Calculated properties

| Compound | Symmetry | System | Theory | Remark | Result |
|---|---|---|---|---|---|
| intermetallic Rh9Co2Zn | P4/mmm | neutral interstitial O atom, 48-site supercell | HISS | doubtful: the cells may be in different spin or electronic states, so their differences needn't come from the stated change | total spin magnetic moment of the cell 25.82 μ_B |
| intermetallic Zr8Au(100) surface | I4/mmm | 4.8 Å thick film | HISS | doubtful: it includes the strain energy of another functional's geometry | surface formation energy 1.93 J m⁻² |
| intermetallic PtNi2CuAl4 | P4mm | - | MACE-MPA-0 (machine-learned potential) | - | Hill shear modulus 49.28 GPa; E_Hill 134.7 GPa; c11 201.6 GPa; c12 148.8 GPa; c13 158.2 GPa; c33 183.2 GPa |
| intermetallic Pd4Au3In2(100) surface | C2/m | 8.3 Å thick film | r²SCAN | - | vacuum work function 4.64 eV |
| In5PAs4(100) surface | Imm2 | 8.5 Å thick film | LDA | - | theoretical energy gap 0.82 eV |
| GaBeSiN3 | Cc | - | HSE06 | - | heat of formation -1.06 eV atom⁻¹ |
| calcium indium silicide Ca5InSi2 | Fmmm | neutral native Si interstitial, 32-atom supercell, referenced to the pure elements | WC | doubtful: it includes the strain energy of another functional's geometry | ΔEf 0.31 eV |
| KBa2BiO5 | Immm | P substituting for O (next to 1 Bi), 1 in 20 | HSE06 | - | unit-cell edge length a 4.328 angstrom; cell parameter along the b axis 6.567 angstrom; lattice constant c 12.24 angstrom; mean dopant–nearest-neighbour distance 2.514 angstrom; change in average atomic volume 3.524 % |
| MoW3S7Se | Pm | - | r2SCAN+D3(BJ) | - | avg. interlayer spacing 6.238 angstrom |
| In3SbS6(010) surface | P21/m | 5.8 Å thick film | r²SCAN | - | electron affinity 4.83 eV |
| perovskite lanthanum lutetium oxide | - | Ba-on-La substitution, substitution level 1/8 | r²SCAN | - | energy of substitution 3.94 eV |
| RbAlO2 (rubidium aluminate) | I-42d | (110) surface plane, 15.8 Å thick film | HSE12s | - | ionization energy 5.78 eV |
| intermetallic MnCo4Ga5(110) surface | P4/mmm | 4.0 Å thick film | LDA | doubtful: it includes the strain energy of another functional's geometry | surface formation energy 2.14 J m⁻² |
| MnAl (manganese aluminum) | Pm-3m | Mg-on-Mn substitution, substitution level 1/16 | r²SCAN | - | unit-cell edge length a 3.043 angstrom; average distance from the dopant site to its 8 nearest neighbors 2.722 angstrom; change in average atomic volume 1.213 % |
| intermetallic Pt2Co3Ni2Al7 | P2/m | - | SevenNet-l3i5 (machine-learned potential) | - | Hill shear modulus 39.91 GPa; E_Hill 111.4 GPa; max. Γ phonon freq. (computed cell) 394.1 cm-1; ΔE_mix vs. P2/m Pt2Ni5Al7 and P2/m Pt2Co5Al7 -6.423 meV per atom; Poisson's ratio (Voigt–Reuss–Hill average) 0.396; longitudinal sound velocity vl (polycrystalline) 5.314 km/s |
| TaMoN | P4/nmm | La substituting for Ta, 1 in 8 | r²SCAN | - | unit-cell edge length a 3.135 angstrom; lattice constant c 7.851 angstrom; average distance from the dopant site to its 5 nearest neighbors 2.394 angstrom; change in average atomic volume 4.260 % |